{"formula": "rhombohedral PtV3Hf2", "sg": "#166", "xc": "MACE-MPA-0 (machine-learned potential)", "remark": "without LO-TO splitting", "highest phonon wavenumber at q = 0 (without LO–TO splitting) [cm⁻¹]": 241}
{"formula": "Sc2HfIn3", "sg": "P4/mmm", "xc": "PET-OMAD-S (machine-learned potential)", "remark": "without LO-TO splitting", "highest phonon wavenumber at q = 0 (without LO–TO splitting) [cm⁻¹]": 206}
{"formula": "MnFeB2", "sg": "Amm2", "xc": "r²SCAN", "remark": "without LO-TO splitting", "highest phonon wavenumber at q = 0 (without LO–TO splitting) [cm⁻¹]": 792}
{"formula": "rhombohedral AgBi2Sc3Se8", "sg": "#160", "xc": "HSE", "remark": "without LO-TO splitting", "highest phonon wavenumber at q = 0 (without LO–TO splitting) [cm⁻¹]": 288}
{"formula": "tetragonal Sn2VTa", "sg": "#107", "case": "at a pressure of 2 GPa", "xc": "r²SCAN", "remark": "without LO-TO splitting", "highest phonon wavenumber at q = 0 (without LO–TO splitting) [cm⁻¹]": 228}
{"formula": "InAlN2", "sg": "R3m", "xc": "r²SCAN", "remark": "without LO-TO splitting", "highest phonon wavenumber at q = 0 (without LO–TO splitting) [cm⁻¹]": 736}
{"formula": "orthorhombic MoTiSiGe", "sg": "#25", "xc": "PET-OMAD-S (machine-learned potential)", "remark": "without LO-TO splitting", "highest phonon wavenumber at q = 0 (without LO–TO splitting) [cm⁻¹]": 422}
{"formula": "V2CSn MAX phase", "sg": "P63/mmc", "xc": "r²SCAN", "remark": "without LO-TO splitting", "highest phonon wavenumber at q = 0 (without LO–TO splitting) [cm⁻¹]": 674}